DFT results

With r²SCAN ΔSCF on r²SCAN+rVV10 geometries, we obtain for a surface Ru atom (bonded to 6 Al and 4 Ru, and to Cl of the adsorbate; 0.1 Å above the adsorbate-free surface's top heavy atom; one of 2 alike) beside reacted SiH3Cl (split into SiH (on Ru), 2 × H (on Ru) and Cl (on Al and Ru)) on bare, unpassivated (110) RuAl (adsorbate coverage of 1.00 per nm²) (remark: its lab check passed, but had no case like this; other products may be lower) a core-level Ru 3d5/2 binding-energy shift (relative to the substrate's own line) of 0.00 eV, an initial-state part of the Ru 3d5/2 shift (relative to the substrate's own line) of 0.13 eV and a final-state (screening) part of the Ru 3d5/2 shift (relative to the substrate's own line) of -0.13 eV.